When the (100) face of SnZrS₄ [P2₁] (18.7 Å film) is calculated with r²SCAN, the mean NN distance is 2.470 Å, the slab thickness between the outermost nuclei is 18.39 Å and the shortest interatomic distance is 2.415 Å.
When the (010) face of SnCu₂S₃ [Fdd2] (5.7 Å film) is calculated with r²SCAN, the mean NN distance is 2.284 Å, the slab thickness between the outermost nuclei is 4.152 Å and the shortest interatomic distance is 2.240 Å.
We ran r²SCAN on the (0001) surface of Mo2Cr [P-3m1] (13.2 Å film) and found that its mean NN distance is 2.529 Å, its slab thickness between the outermost nuclei is 11.93 Å and its shortest interatomic distance is 2.443 Å.
When a (100) surface slab of SrSiAs₂O₈ (about 12 Å thick (on the ordered crystal's own axes), with S for the outermost O) is calculated with GGA-PBEsol, the mean NN distance is 1.808 Å, the height difference Δz between the highest and lowest atoms is 12.28 Å and the substituent–host NN distance in the slab is 2.268 Å.